Formula & Symmetry & Method & Hole conductivity effective mass (directional harmonic mean) [m_0] \\
\hline
Ge2Sc2S5 & P-3m1 & LDA & 0.395 \\